Simulation summary

CuP4N7 in Pmn21 by DFT (r2SCAN) -> upper limit of the energy barrier to polarisation reversal 332 meV per atom, potential-well depth of the polar phase (upper limit) 282 meV per atom, upper limit on the intrinsic ferroelectric switching field E_sw 114 MV/cm, nonpolar reference energy per atom above the polar state 332 meV per atom